Calculated properties

SevenNet-l3i5 (machine-learned potential) run on WSiC2 (space group P6_3mc) (remark: without LO-TO splitting) finished: highest-frequency Γ mode without LO–TO splitting = 922 1/cm
PET-OMat-S (machine-learned potential) run on ordered Sc0.5In0.5N (space group R-3m) (remark: without LO-TO splitting) finished: highest-frequency Γ mode without LO–TO splitting = 545 1/cm
PET-OMat-S+D3(BJ) (machine-learned potential) run on Hf3Zr2S9Se (space group Cm) (remark: without LO-TO splitting) finished: highest-frequency Γ mode without LO–TO splitting = 338 1/cm
CHGNet 0.3.0 (machine-learned potential) run on FeSbO4 (space group I41md) (remark: without LO-TO splitting) finished: highest-frequency Γ mode without LO–TO splitting = 666 1/cm
PET-OMat-S (machine-learned potential) run on VGaC2 (space group R3m) (remark: without LO-TO splitting) finished: highest-frequency Γ mode without LO–TO splitting = 753 1/cm
PET-OMAD-S (machine-learned potential) run on SnSi2Ge3 (space group I-4m2) (remark: without LO-TO splitting) finished: highest-frequency Γ mode without LO–TO splitting = 375 1/cm
MEAM (force field) run on CuCo2 (space group P-3m1) (remark: without LO-TO splitting) finished: highest-frequency Γ mode without LO–TO splitting = 246 1/cm
SevenNet-0 (machine-learned potential) run on GdGaO3 (gadolinium orthogallate) (space group C2/m) (remark: without LO-TO splitting) finished: highest-frequency Γ mode without LO–TO splitting = 639 1/cm